{"compound": "Li32 O64 Ru1 Ta31", "space_group": "Amm2", "method": "r²SCAN", "atomic volume [Å³ per atom]": 9.5}
{"compound": "Bi3 Cu1 La5", "space_group": "P6₃/mcm", "method": "r²SCAN", "remark": "the magnetic order is undecided", "maximum local magnetic moment [μ_B]": 0.35, "Js [T]": 0.11, "Fermi-level spin polarization magnitude [%]": 5}
{"compound": "Sn3 Te4", "space_group": "R-3m", "method": "r2SCAN+rVV10", "E_f [eV per atom]": -0.25}
{"compound": "magnesium metasilicate post-perovskite", "space_group": "Cmcm", "method": "r²SCAN", "E_f [eV per atom]": -2.82, "lab value": "MgSiO3 (I): formation enthalpy -1548.9 kJ/mol (298.15 K, HF solution calorimetry)"}
{"compound": "B1 Ir6 Y2", "space_group": "Fm-3m", "method": "r²SCAN", "atomic volume [Å³ per atom]": 15.3}
{"compound": "As12 Ge8 P4 Pt1 Zn7", "space_group": "P1", "method": "HSE06", "calculated electronic band gap [eV]": 0.00}
{"compound": "O6 Ti2 Zr1", "space_group": "P1", "method": "HSE06", "E_f [eV per atom]": -3.29}
{"compound": "ordered BiSbTe₁.₅Se₁.₅", "space_group": "R3m", "method": "HSE06+D3", "atomic volume [Å³ per atom]": 28.7}
{"compound": "Ti2CN", "space_group": "R-3m", "method": "r²SCAN", "E_f [eV per atom]": -1.50}
{"compound": "ZrTiNi2", "space_group": "Amm2", "system": "(111) surface, no spin", "method": "r²SCAN", "surface energy γ [J/m^2]": 1.77}
{"compound": "B6 Ti5", "space_group": "Cmmm", "system": "NSP calculation", "method": "r2SCAN+rVV10", "atomic volume [Å³ per atom]": 10.0}
{"compound": "YThPd2", "space_group": "Amm2", "method": "r²SCAN", "atomic volume [Å³ per atom]": 23.4}
{"compound": "Mo1 Na3 O4", "space_group": "P-1", "method": "r2SCAN+U", "energy relative to the most stable decomposition products [meV atom⁻¹]": -1}
{"compound": "Au3 In4 K1", "space_group": "P4/mmm", "method": "r²SCAN", "ρ [g/cm3]": 9.01, "energy relative to the most stable decomposition products [meV atom⁻¹]": 22, "cohesion energy [eV per atom]": 2.92, "total DOS at the Fermi energy [per eV per atom]": 0.39}
{"compound": "O1 Sb1 Sc2", "space_group": "Pmmn", "system": "species: O2", "method": "r²SCAN", "energy release (−ΔE) on reactive uptake of O₂ [eV per molecule]": 12.19, "gravimetric O₂ uptake in the first step [%]": 3.5}
{"compound": "Cu2HgSnSeS3", "space_group": "Cm", "method": "r²SCAN", "calculated electronic band gap [eV]": 0.00}
{"compound": "Al1 Rh2", "space_group": "Pnma", "method": "r²SCAN", "E_f [eV per atom]": -0.71}
{"compound": "K1 Li1 O7 P2 Zn1", "space_group": "P2₁/c", "method": "r²SCAN", "modulus of rigidity [GPa]": 22, "tensile modulus [GPa]": 57}
{"compound": "ordered Rb₀.₅K₀.₅Cl", "space_group": "R-3m", "method": "HSE06", "calculated electronic band gap [eV]": 6.35}
{"compound": "ordered Ga₁.₇₅Al₀.₂₅O₃", "space_group": "P-1", "method": "HSE06 with spin-orbit coupling where it matters, over all directions", "me* [mₑ]": 0.30}
{"compound": "NbTe5", "space_group": "Cmcm", "method": "r2SCAN+rVV10", "sliding energy barrier [meV Å⁻²]": 4.20, "energy barrier for interlayer sliding at the more resistant gap if two exist [meV Å⁻²]": 4.20}
{"compound": "B32 C16 La16 Pd31 Sn1", "space_group": "I-42m", "method": "r²SCAN", "atomic volume [Å³ per atom]": 13.5}
{"compound": "Ru1 Sb3 Th5", "space_group": "P6₃/mcm", "system": "neutral vacancy on the Ru sublattice (V_Ru)", "method": "r2SCAN+rVV10", "change in net spin moment caused by a single vacancy [μ_B]": 0.05}
{"compound": "Ca1 Cu1 Sb1", "space_group": "P6₃/mmc", "method": "r2SCAN+rVV10", "modulus of rigidity [GPa]": 41, "tensile modulus [GPa]": 101}
{"compound": "In1 Sb1 Se1", "space_group": "Pm", "system": "(101)-oriented surface", "method": "r2SCAN+rVV10", "remark": "may be polar", "surface energy γ [J/m^2]": 0.42}
{"compound": "Ir1 La16 Si11", "space_group": "P-4", "system": "(110)-oriented surface", "method": "r²SCAN", "vacuum work function [eV]": 3.01}
{"compound": "Ba1 Cd1 O2", "space_group": "Pnma", "method": "HSE06 with spin-orbit coupling where it matters, at 300 K", "HSE06 electron DOS mass [mₑ]": 0.33}
{"compound": "H3 I1 Sr2", "space_group": "P-3m1", "method": "r2SCAN+rVV10", "⟨γ⟩_Wulff [J/m^2]": 0.51, "surface area fraction of the dominant form on the equilibrium crystal shape [%]": 64, "flatness of the equilibrium crystal shape": 1, "elongation of the Wulff shape": 1.07, "ECS sphericity": 0.906, "formation energy of a 5 nm nanoparticle [eV per atom]": -0.959}
{"compound": "HgZn3Se4", "space_group": "Pmn21", "system": "Cu on Hg's site", "method": "the study of a defect (r2SCAN+rVV10, along one configuration coordinate)", "full width at half height of the defect luminescence band at room temperature [eV]": 0.23, "defect electron-phonon coupling strength (Huang-Rhys S)": 7.9}
{"compound": "Bi5 La3 Mg1", "space_group": "P6₃/mcm", "method": "r²SCAN", "atomic volume [Å³ per atom]": 30.8}
{"compound": "diiron silicide (Fe₂Si)", "space_group": "P-3m1", "method": "r²SCAN", "ρ [g/cm3]": 7.33, "energy relative to the most stable decomposition products [meV atom⁻¹]": 28, "cohesion energy [eV per atom]": 4.87, "total DOS at the Fermi energy [per eV per atom]": 0.27, "lab value": "Fe2Si (phase not stated): density 7 g/cm³"}
{"compound": "Au2 Pd3 Sc1", "space_group": "Cmmm", "system": "(151)-oriented surface", "method": "r²SCAN", "surface energy γ [J/m^2]": 1.42}